{"formula": "orthorhombic HZO", "sg": "No. 59", "case": "(100) surface, t_film = 7.1 Å", "xc": "PBE", "ionisation energy [eV]": 6.06}
{"formula": "tetragonal Pb₂SeTe", "sg": "No. 99", "case": "(110) surface, t_film = 9.5 Å", "xc": "r²SCAN", "mean nearest-neighbour distance [Å]": 2.943, "vertical distance between the film's topmost and bottommost nuclei [Å]": 6.438, "closest atom–atom distance [Å]": 2.804}
{"formula": "B2 ruthenium aluminide", "sg": "No. 221", "case": "(110) surface, t_film = 4.2 Å", "xc": "AM05", "surface formation energy [J/m2]": 2.78}
{"formula": "CoNiSi2", "sg": "Pmn21", "case": "(010) surface, 15.6 Å film", "xc": "PBE", "electron work function [eV]": 4.90}